{"formula": "FrInTe2", "sg": "P63/mmc", "case": "on the lattice of FrLuTe2", "xc": "PET-MAD-S 1.6 (machine-learned potential)", "remark": "without LO-TO splitting", "top zone-centre optical mode [cm⁻¹]": 150}
{"formula": "MoInO4", "sg": "Cmmm", "xc": "DFT (LDA)", "remark": "without LO-TO splitting", "top zone-centre optical mode [cm⁻¹]": 795}
{"formula": "CoMgGe", "sg": "P4/nmm", "case": "-0.75% biaxial strain in the (001) plane", "xc": "HISS", "remark": "without LO-TO splitting", "top zone-centre optical mode [cm⁻¹]": 326}
{"formula": "CuGeP₂", "sg": "I-42d", "xc": "DFT-PBEsol", "remark": "without LO-TO splitting", "top zone-centre optical mode [cm⁻¹]": 357}
{"formula": "GaZn₂LaGe", "sg": "Imm2", "xc": "PET-MAD-S 1.6 (machine-learned potential)", "remark": "without LO-TO splitting", "top zone-centre optical mode [cm⁻¹]": 213}
{"formula": "Au₃SbSe₄", "sg": "P-43m", "xc": "DFT-r2SCAN", "remark": "without LO-TO splitting", "top zone-centre optical mode [cm⁻¹]": 147}
{"formula": "ordered Mg₀.₂Cd₀.₈Se", "sg": "R3m", "xc": "HISS", "remark": "without LO-TO splitting", "top zone-centre optical mode [cm⁻¹]": 308}
{"formula": "NbGaO₄", "sg": "Cmcm", "xc": "DFT-PBEsol", "remark": "without LO-TO splitting", "top zone-centre optical mode [cm⁻¹]": 902}
{"formula": "HgSb2Te2Cl2", "sg": "C2/m", "xc": "PET-OMat-S (machine-learned potential)", "remark": "without LO-TO splitting", "top zone-centre optical mode [cm⁻¹]": 175}
{"formula": "TlLi₂NO₄", "sg": "I-42m", "xc": "DFT-r2SCAN", "remark": "without LO-TO splitting", "top zone-centre optical mode [cm⁻¹]": 885}
{"formula": "Ta2SiC", "sg": "R-3m", "xc": "DFT-PBEsol", "remark": "without LO-TO splitting", "top zone-centre optical mode [cm⁻¹]": 706}
{"formula": "Zn₃MgHg₂S₆", "sg": "Cm", "xc": "DFT-HSE06", "remark": "without LO-TO splitting", "top zone-centre optical mode [cm⁻¹]": 357}